harmonic transition-state theory on rev-vdW-DF2 predicts that Co/Si-terminated CoSi$_2$(110): SiClOC(CH$_3$)(CHC(CH$_3$)(O))* -> acac* + SiCl* (acac: acetylacetonate) (remark: this method missed its lab check on barriers) has a log10 of the forward rate constant in s⁻¹ (200 °C) of 5.0, a log10 of the forward rate constant in s⁻¹ (300 °C) of 6.4, a log10 of the forward rate constant in s⁻¹ (400 °C) of 7.4 and a log10 of the backward rate constant in s⁻¹ (300 °C, per site at unit coverages) of 4.4.